reaction SiH3CH3* → SiH2CH3* + H* on Si-terminated tetragonal MoSi2(112) precovered with 3.6 (Cp) per nm², surface cell area 1.65 nm² | r2SCAN+rVV10//rev-vdW-DF2 (remark: the same calculation in rev-vdW-DF2 missed its lab check on clean surfaces' barriers; the layer rearranges into a higher form than its reference, and a lower one may exist; the search may have missed a lower arrangement of the layer; the clean surface's cell may differ in width; it binds differently on the clean surface) | difference in gas-referenced transition-state energy between the covered and clean surfaces (covered − clean) 0.68 eV
the reaction HCOOH* → HCOO* + H* on Ir(111) precovered with 1.9 acac per nm², 1.61 nm² cell, acac: acetylacetonate | rev-vdW-DF2 (remark: this method missed its lab check on clean surfaces' barriers; the clean surface's cell may differ in width) | difference in gas-referenced transition-state energy between the covered and clean surfaces (covered − clean) -0.05 eV